Calculated properties

Calculations on InB3N4 (space group No. 215) (+2% equibiaxial strain in (111)) with SCAN yield a volume of 8 A^3/atom.